Computed values

tetragonal AtCl4 (I41/amd, no. 141) by LDA => attenuation length at a wavelength of 30.4 nm from time-dependent DFT 159.4 nm, attenuation length at a wavelength of 58.4 nm from time-dependent DFT 12.3 nm, R(30.4 nm) from TDDFT 0.31 %, R(58.4 nm) from TDDFT 7.1 %, attenuation length at λ = 30.4 nm normalized to its value at λ = 58.4 nm 13.0
rhombohedral MoB2C (R-3m, no. 166) by LDA => attenuation length at a wavelength of 30.4 nm from time-dependent DFT 11.0 nm, attenuation length at a wavelength of 58.4 nm from time-dependent DFT 6.4 nm, R(30.4 nm) from TDDFT 1.44 %, R(58.4 nm) from TDDFT 26.7 %
hexagonal IrTc6Si (P-6m2, no. 187) by LDA => attenuation length at a wavelength of 30.4 nm from time-dependent DFT 11.6 nm, attenuation length at a wavelength of 58.4 nm from time-dependent DFT 4.6 nm, R(30.4 nm) from TDDFT 1.08 %, R(58.4 nm) from TDDFT 35.1 %
tetragonal AlGaCl4 (I41/a, no. 88) by LDA => attenuation length at a wavelength of 30.4 nm from time-dependent DFT 161.9 nm, attenuation length at a wavelength of 58.4 nm from time-dependent DFT 13.7 nm, R(30.4 nm) from TDDFT 0.23 %, R(58.4 nm) from TDDFT 7.0 %, attenuation length at λ = 30.4 nm normalized to its value at λ = 58.4 nm 11.8
rhombohedral Hf4KCN4 (R-3m, no. 166) by LDA => attenuation length at a wavelength of 30.4 nm from time-dependent DFT 9.0 nm, attenuation length at a wavelength of 58.4 nm from time-dependent DFT 9.4 nm, R(30.4 nm) from TDDFT 1.9 %, R(58.4 nm) from TDDFT 10.7 %
hexagonal AuLi2P (P63/mmc, no. 194) by LDA => attenuation length at a wavelength of 30.4 nm from time-dependent DFT 24.7 nm, attenuation length at a wavelength of 58.4 nm from time-dependent DFT 19.7 nm, R(30.4 nm) from TDDFT 0.30 %, R(58.4 nm) from TDDFT 5.2 %, attenuation length at λ = 30.4 nm normalized to its value at λ = 58.4 nm 1.3
trigonal Ru2H (P-31m, no. 162) by LDA => attenuation length at a wavelength of 30.4 nm from time-dependent DFT 21.5 nm, attenuation length at a wavelength of 58.4 nm from time-dependent DFT 4.0 nm, R(30.4 nm) from TDDFT 0.87 %, R(58.4 nm) from TDDFT 32.1 %
orthorhombic Rh5Ca2B4 (Fmmm, no. 69) by LDA => attenuation length at a wavelength of 30.4 nm from time-dependent DFT 13.3 nm, attenuation length at a wavelength of 58.4 nm from time-dependent DFT 7.9 nm, R(30.4 nm) from TDDFT 1.78 %, R(58.4 nm) from TDDFT 11.0 %
B1 LiCl by LDA => attenuation length at a wavelength of 30.4 nm from time-dependent DFT 468.6 nm, attenuation length at a wavelength of 58.4 nm from time-dependent DFT 10.0 nm, R(30.4 nm) from TDDFT 0.25 %, R(58.4 nm) from TDDFT 9.7 %, attenuation length at λ = 30.4 nm normalized to its value at λ = 58.4 nm 46.7
Ru3RhB6 (P-6m2) by LDA => attenuation length at a wavelength of 30.4 nm from time-dependent DFT 21.3 nm, attenuation length at a wavelength of 58.4 nm from time-dependent DFT 5.3 nm, R(30.4 nm) from TDDFT 1.41 %, R(58.4 nm) from TDDFT 34.3 %
rhombohedral Si2B3P3 (R3m, no. 160) by LDA => attenuation length at a wavelength of 30.4 nm from time-dependent DFT 127.2 nm, attenuation length at a wavelength of 58.4 nm from time-dependent DFT 18.8 nm, R(30.4 nm) from TDDFT 0.41 %, R(58.4 nm) from TDDFT 23.2 %, attenuation length at λ = 30.4 nm normalized to its value at λ = 58.4 nm 6.8
2H-SiC (P63mc, no. 186) by r2SCAN => attenuation length at a wavelength of 30.4 nm from time-dependent DFT 50.5 nm, attenuation length at a wavelength of 58.4 nm from time-dependent DFT 10.1 nm, R(30.4 nm) from TDDFT 0.78 %, R(58.4 nm) from TDDFT 40.9 %
orthorhombic WNbCN (Pmm2, no. 25) by LDA => attenuation length at a wavelength of 30.4 nm from time-dependent DFT 6.7 nm, attenuation length at a wavelength of 58.4 nm from time-dependent DFT 5.2 nm, R(30.4 nm) from TDDFT 4.33 %, R(58.4 nm) from TDDFT 30.9 %
tetragonal MoCs2Cl6 (I4/mmm, no. 139) by LDA => attenuation length at a wavelength of 30.4 nm from time-dependent DFT 85.5 nm, attenuation length at a wavelength of 58.4 nm from time-dependent DFT 10.3 nm, R(30.4 nm) from TDDFT 0.26 %, R(58.4 nm) from TDDFT 12.5 %, attenuation length at λ = 30.4 nm normalized to its value at λ = 58.4 nm 8.3
Li2SeCl6 (P-31m) by LDA => attenuation length at a wavelength of 30.4 nm from time-dependent DFT 301.9 nm, attenuation length at a wavelength of 58.4 nm from time-dependent DFT 10.0 nm, R(30.4 nm) from TDDFT 0.34 %, R(58.4 nm) from TDDFT 11.3 %, attenuation length at λ = 30.4 nm normalized to its value at λ = 58.4 nm 30.0
tetragonal AlCsCl4 (I41/a, no. 88) by LDA => attenuation length at a wavelength of 30.4 nm from time-dependent DFT 216.6 nm, attenuation length at a wavelength of 58.4 nm from time-dependent DFT 13.1 nm, R(30.4 nm) from TDDFT 0.27 %, R(58.4 nm) from TDDFT 7.3 %, attenuation length at λ = 30.4 nm normalized to its value at λ = 58.4 nm 16.6
monoclinic NpS3 (P21/m, no. 11) by LDA => attenuation length at a wavelength of 30.4 nm from time-dependent DFT 31.4 nm, attenuation length at a wavelength of 58.4 nm from time-dependent DFT 14.9 nm, R(30.4 nm) from TDDFT 0.54 %, R(58.4 nm) from TDDFT 8.3 %, attenuation length at λ = 30.4 nm normalized to its value at λ = 58.4 nm 2.1
hexagonal BCl3 (P63/m, no. 176) by LDA => attenuation length at a wavelength of 30.4 nm from time-dependent DFT 256.1 nm, attenuation length at a wavelength of 58.4 nm from time-dependent DFT 10.7 nm, R(30.4 nm) from TDDFT 0.33 %, R(58.4 nm) from TDDFT 8.8 %, attenuation length at λ = 30.4 nm normalized to its value at λ = 58.4 nm 23.9
CsBCl4 (I41/amd) by LDA => attenuation length at a wavelength of 30.4 nm from time-dependent DFT 176.5 nm, attenuation length at a wavelength of 58.4 nm from time-dependent DFT 11.1 nm, R(30.4 nm) from TDDFT 0.35 %, R(58.4 nm) from TDDFT 7.8 %, attenuation length at λ = 30.4 nm normalized to its value at λ = 58.4 nm 15.9
cubic Mo4C2H (Fd-3m, no. 227) by r2SCAN => attenuation length at a wavelength of 30.4 nm from time-dependent DFT 8.3 nm, attenuation length at a wavelength of 58.4 nm from time-dependent DFT 6.7 nm, R(30.4 nm) from TDDFT 2.05 %, R(58.4 nm) from TDDFT 25.8 %
B2 BeRh by r2SCAN => attenuation length at a wavelength of 30.4 nm from time-dependent DFT 22.3 nm, attenuation length at a wavelength of 58.4 nm from time-dependent DFT 5.6 nm, R(30.4 nm) from TDDFT 0.92 %, R(58.4 nm) from TDDFT 26.4 %
monoclinic EuBa2S7 (C2, no. 5) by LDA => attenuation length at a wavelength of 30.4 nm from time-dependent DFT 68.4 nm, attenuation length at a wavelength of 58.4 nm from time-dependent DFT 9.9 nm, R(30.4 nm) from TDDFT 0.50 %, R(58.4 nm) from TDDFT 11.1 %, attenuation length at λ = 30.4 nm normalized to its value at λ = 58.4 nm 6.9
cubic AlTiOs2 (Fm-3m, no. 225) by r2SCAN => attenuation length at a wavelength of 30.4 nm from time-dependent DFT 11.6 nm, attenuation length at a wavelength of 58.4 nm from time-dependent DFT 7.2 nm, R(30.4 nm) from TDDFT 1.57 %, R(58.4 nm) from TDDFT 20.3 %
tetragonal W4V (I4/m, no. 87) by LDA => attenuation length at a wavelength of 30.4 nm from time-dependent DFT 12.8 nm, attenuation length at a wavelength of 58.4 nm from time-dependent DFT 5.8 nm, R(30.4 nm) from TDDFT 1.09 %, R(58.4 nm) from TDDFT 43.0 %
trigonal Pt2IrB3 (P-3m1, no. 164) by LDA => attenuation length at a wavelength of 30.4 nm from time-dependent DFT 13.7 nm, attenuation length at a wavelength of 58.4 nm from time-dependent DFT 5.4 nm, R(30.4 nm) from TDDFT 2.2 %, R(58.4 nm) from TDDFT 28.7 %
V2MoRh9 (R3m) by LDA => attenuation length at a wavelength of 30.4 nm from time-dependent DFT 10.3 nm, attenuation length at a wavelength of 58.4 nm from time-dependent DFT 4.2 nm, R(30.4 nm) from TDDFT 1.87 %, R(58.4 nm) from TDDFT 27.4 %
tetragonal BeMgCl4 (I-4, no. 82) by LDA => attenuation length at a wavelength of 30.4 nm from time-dependent DFT 387.0 nm, attenuation length at a wavelength of 58.4 nm from time-dependent DFT 12.7 nm, R(30.4 nm) from TDDFT 0.25 %, R(58.4 nm) from TDDFT 7.6 %, attenuation length at λ = 30.4 nm normalized to its value at λ = 58.4 nm 30.5